DFT results

According to HSE06, HfNiP (space group P-6m2) (+2.4% biaxial strain in the (0001) plane) has a min. optical phonon freq. at Γ (imag. as negative) of 137.2 cm⁻¹.
According to r²SCAN+D3(BJ), TiPt₂Se₅Te (space group Cm) (on the lattice of ZrPt2Se5Te) has a calculated E_g of 0.31 eV.
At the PBEsol level, Pb₃SnSe₄ (space group R-3m) (-2% biaxial strain in the (0001) plane) shows a strain energy per atom of 5.314 meV/atom and a mean in-plane stress σ_∥ (positive = tensile) of -1.549 GPa.
At the HISS+SOC level, IrPtGeSi (space group Pmn2₁) shows a mean density of states in a window of roughly ±0.2 eV centred on E_F of 0.100 states/eV per atom.
At the r2SCAN level, IrCu₂Al₃ (space group P-3m1) shows a density ρ of 8.427 g cm⁻³, an average nearest-neighbour interatomic distance of 2.561 Å, a lattice constant a of 4.202 Å, a c-axis lattice parameter of 5.159 Å and an average distance from the Ir site to its 8 nearest neighbors of 2.580 Å.
At the GFN1-xTB (tight binding) level, Ga3AlP3Sb (space group Amm2) (remark: without LO-TO splitting) shows a highest phonon wavenumber at q = 0 (without LO–TO splitting) of 339 cm⁻¹.
According to PBEsol, Li3NbTe4 (space group P-43m) has a ΔE_f of -0.60 eV atom⁻¹.
According to HSE06, Cd2MnTe3 (space group P63mc) (remark: not the ground state) has a directionally averaged hole effective mass (harmonic mean) of 0.285 mₑ and a largest single-site spin moment (m_max) of 4.684 Bohr magnetons.
At the PBEsol level, ordered In₀.₇₅Al₀.₂₅As (space group P3m1) (+1.5% biaxial strain in the (0001) plane) (remark: without LO-TO splitting) shows a highest phonon wavenumber at q = 0 (without LO–TO splitting) of 339 cm⁻¹.
According to r2SCAN, BaRuNiO₆ (space group P312) has a lattice constant a of 5.068 Å, a c-axis lattice parameter of 5.611 Å, a density ρ of 5.231 g cm⁻³ and an average nearest-neighbour interatomic distance of 1.952 Å.
At the HSE06 level, orthorhombic nickel germanide (-3% biaxial strain in the (001) plane) shows a mean density of states in a window of roughly ±0.2 eV centred on E_F of 0.224 states/eV per atom and a mean in-plane stress σ_∥ (positive = tensile) of -8.857 GPa.
According to evGW@r²SCAN, TiRhAs (space group F-43m) (+2% uniaxial strain along [111]) has a calculated E_g of 1.31 eV.
At the MS-PBEl level, Au2SnSb (space group R-3m) shows an atomic volume of 22.6 Å³ per atom.
At the MS2 level, YVSe₄ (space group I4₁/amd) shows a directionally averaged hole effective mass (harmonic mean) of 0.923 mₑ.
At the HSE06+D3(BJ) level, hafnium ditelluride (HfTe₂) (space group P6₃mc) (at 6 GPa) shows a mean density of states in a window of roughly ±0.2 eV centred on E_F of 0.270 states/eV per atom.
At the r2SCAN level, Ta5Mo (space group Cmmm) shows a lattice constant a of 4.637 Å, a lattice parameter b of 13.97 Å, a c-axis lattice parameter of 3.259 Å, a density ρ of 15.74 g cm⁻³ and an average nearest-neighbour interatomic distance of 2.799 Å.
At the HSE06 level, In2AlGaS4 (space group I-42m) shows a min. optical phonon freq. at Γ (imag. as negative) of 45.57 cm⁻¹.
According to r2SCAN, gallium monoxide (GaO) (space group Imm2) has a longest O bond length in the first coordination shell of 1.897 Å.
According to optPBE-vdW, CuAsSe (space group P-3m1) has a ΔE_f of -0.07 eV atom⁻¹.
At the HSE06 level, Al₃PAsSb (space group P3m1) shows a conduction-band effective mass of 0.33 mₑ.
At the PBEsol level, Mg2CdHg4S7 (space group R3m) (+1.5% biaxial strain in the (0001) plane) shows a strain energy per atom of 3.373 meV/atom and a mean in-plane stress σ_∥ (positive = tensile) of 1.474 GPa.
According to HSE06, CuAl2-type iron digermanide (at 3 GPa) (remark: doubtful; without LO-TO splitting) has a highest phonon wavenumber at q = 0 (without LO–TO splitting) of 304 cm⁻¹.
According to PET-MAD-S 1.6 (machine-learned potential), GaBAsSb (space group Pmm2) (at 3 GPa) has an atomic volume of 19.7 Å³ per atom.
At the r²SCAN+D3(BJ)-ATM level, K₃Ta₂SbO₉ (space group P-3m1) shows an ε_s of 31.5.